Within r2SCAN+rVV10, TiPtS₂Se₂ (#10) is found to have a theoretical smallest direct gap of 0.412 eV.
A nanosheet of Ga₂Te₃ was studied in hybrid DFT (HSE06) (remark: doubtful: this k-mesh is coarse for a metal), where its work function equals 5.34 eV.
Within DFT (PBE), HfNiGe₂Si₂ (#22) (at p = 4.5 GPa) is found to have a lattice constant a of 4.945 Å, a lattice constant b of 8.079 Å, a lattice constant c of 9.101 Å, a density of 8.013 g/cm³, a mean distance to the nearest neighbour of 2.659 Å and a shortest distance from Ge to its first shell of neighbours of 2.670 Å.
AuInSn₂ (#99) (+1.5% (001) biaxial strain, out-of-plane dimension fixed) was studied in DFT (PBEsol), where its mean in-plane stress, positive in tension equals 1.988 GPa.